Simulation summary

## orthorhombic Nb3W3Al2 (space group No. 25)
DFT-r2SCAN results
ΔE_f: -0.16 eV atom⁻¹

## tetragonal MnAl3N (space group No. 123)
DFT-PBEsol results
remark: doubtful
ΔE_f: -0.10 eV atom⁻¹

## hexagonal ZrCo3B2 (space group No. 191)
DFT-PBE results
ΔE_f: -0.55 eV atom⁻¹

## trigonal Si6C5Ge (space group No. 156)
PET-MAD-S 1.6 (machine-learned potential) results
remark: doubtful: it includes the strain energy of another functional's geometry
ΔE_f: -0.08 eV atom⁻¹